- monoclinic LiPS in P21/m: r2SCAN+rVV10 density 2.092 g/cc, average nearest-neighbor distance 2.198 angstrom, cell length a 4.453 angstrom, b lattice parameter 3.670 angstrom, lattice parameter c 6.825 angstrom, conventional unit cell angle β 95.12 degrees
- CuAgGe4P6 in Cm: r2SCAN meta-GGA density 4.478 g/cc, average nearest-neighbor distance 2.303 angstrom, cell length a 6.688 angstrom, b lattice parameter 11.46 angstrom, lattice parameter c 6.684 angstrom, conventional unit cell angle β 110.3 degrees